Compound, Functional, Remark, Result
AgTaO3/BaTiO3 on AgTaO3(001), a dielectric-dependent hybrid + spin-orbit coupling, this method failed a lab check: barrier for electrons, CBO (second layer relative to the first layer) -0.380 eV
Si–amorphous Ga0.6Nb0.4O1.9 interface, dielectric-dependent PBE0, a learned potential made the glass; this method failed its lab check, calculated forbidden gap width of the dielectric 5.676 eV